Hf3Te4 (hafnium telluride) (R-3m) by rev-vdW-DF2 => energy of formation -0.5 eV per atom
BaTiP2 (barium titanium phosphide) (R-3m) by hybrid DFT (HSE06) => lowest optical phonon at the zone centre (negative if imaginary) 109.7 cm⁻¹
titanite-type CaGe2O5 (C2/c), +1.2% equibiaxial strain in (100) by DFT-PBEsol => hole mass (harmonic mean over directions) 2.660 m_e, energy relative to the unstrained cell 2.799 meV/atom, mean in-plane stress, positive in tension 3.591 GPa
Cs2LiRhF6 (cesium lithium rhodium fluoride) (Fm-3m) by DFT-PBEsol (remark: doubtful) => hole mass (harmonic mean over directions) 8.148 m_e
C3H5N9 (P-1) by DFT (r2SCAN) => mean electron mass 2.36 electron masses
Be2Zn2STe3 (Pmm2), at 2 GPa by DFT-PBEsol => mean electron mass 0.37 electron masses
NiTi intermetallic (P-3), shear strain of +2.25% between the [0001] and [1-100] directions by DFT-PBEsol => density of states within about 0.4 eV of the Fermi level 1.188 states/eV per atom, energy relative to the unstrained cell 0.837 meV/atom, shear stress 0.917 GPa
ScHf2NbC4 (scandium hafnium niobium carbide) (P2/m) by BEEF-vdW => energy of formation -0.8 eV per atom
ordered SrS0.8Se0.2 (C2/m) by MACE-MPA-0 (machine-learned potential) => bulk modulus 46 GPa
RuCuPtAl intermetallic (F-43m) by DFT (LDA) => mean Fermi velocity 2.420 10⁵ m/s
Zn4SeSTe2 (Aem2) by DFT (r2SCAN) => energy relative to the I-4 order 1.070 meV/atom
TiVO4 (titanium vanadium oxide) (Pmmm) by MACE-MPA-0 (machine-learned potential) => bulk modulus 192 GPa